crystal  space group  case  functional  remark  result
Li4Fe3CrO8  Pmma  -  r²SCAN+U  -  atomic volume 9.0 A^3/atom
brannerite-type zinc metavanadate  C2/m  -  DFT (r2SCAN)  -  formation enthalpy -2.33 eV atom⁻¹
monoclinic ZrSc3MgN5  Cm  -  DFT (r2SCAN)  -  atomic volume 11.4 A^3/atom
trigonal Be11GeSe12  P-31m  -  DFT (r2SCAN)  -  theoretical density 3.89 g cm⁻³; decomposition energy ΔEd (compound minus competing phases) 491 meV per atom; cohesive energy Ec 3.56 eV atom⁻¹; Fermi-level density of states 0.15 per eV per atom
tetragonal InBaI2F  P4/nmm  -  optB86b-vdW  -  atomic volume 32.8 A^3/atom
Cs2SnWN4  Imm2  -  r²SCAN+rVV10  -  theoretical energy gap 1.42 eV
orthorhombic Ir2PtPdNi4O16  Cmm2  -  DFT (r2SCAN)  -  maximum local magnetic moment 1.44 μ_B; Js 0.32 T; unsigned degree of spin polarisation at EF 17 %; energy of the lowest non-ferromagnetic order relative to the ferromagnetic state 8 meV per magnetic atom
HgAl2S4  P-42c  -  hybrid DFT (HSE06)  -  theoretical energy gap 3.02 eV
Al3SbTe2  P3m1  (11-20) surface  r²SCAN+rVV10  -  surface energy per unit area 0.64 J m-2
cubic Rh7Ca4As6  Im-3m  neutral Ca monovacancy (V_Ca)  DFT (r2SCAN)  -  total magnetic moment difference (cell with one vacancy minus perfect cell) 0.00 μ_B
orthorhombic PtMg2Ca (010) surface  Pnma  -  DFT (r2SCAN)  -  surface energy per unit area 0.86 J m-2
rhombohedral AlMnI3 (11-23) surface  R-3  -  r²SCAN+U+rVV10  perhaps lowered by a distortion  surface energy per unit area 0.17 J m-2
Rb3GdSc2O6  P6322  -  DFT (r2SCAN)  the magnetic order is undecided  maximum local magnetic moment 6.85 μ_B; Js 0.44 T; energy of the lowest non-ferromagnetic order relative to the ferromagnetic state 0.0 meV per magnetic atom
orthorhombic Be2LiBO4 (010) surface  Pmn21  -  DFT (r2SCAN)  -  ionisation energy 6.19 eV
BaRh2Bi2  P21/m  (10-1) surface  r²SCAN+rVV10  -  work function φ 2.96 eV
NbW2B  Pmmn  (111) surface  DFT (r2SCAN)  -  surface energy per unit area 3.36 J m-2
Cs3ReO5  P3121  -  derived from HSE06, and from the study of self-trapping (r²SCAN, with the carrier's self-interaction removed), with any spin-orbit correction  -  theoretical Eg (incl. any SOC shift) − STH level depth 1.39 eV
Bi2TeO6  P321  -  DFT (r2SCAN)  -  incompressibility 86 GPa
tetragonal In7ZnPd6Rh2  P4/mmm  -  r²SCAN+rVV10  -  formation enthalpy -0.56 eV atom⁻¹
CaBAsO5  C2/c  (001) surface  DFT (r2SCAN)  may be polar  surface energy per unit area 1.59 J m-2
AlB2-type zirconium diboride (11-22) surface  -  -  DFT (r2SCAN)  -  surface energy per unit area 3.07 J m-2
Cu5Ga2Al3O10  C2/m  -  DFT (r2SCAN)  -  formation enthalpy -1.97 eV atom⁻¹
rhombohedral Ta2MgF12  R-3  -  DFT (r2SCAN)  -  shear elastic modulus 15 GPa; Young's modulus (Y) 34 GPa
orthorhombic PdCuO2  Pmmm  -  DFT (r2SCAN)  -  formation enthalpy -0.68 eV atom⁻¹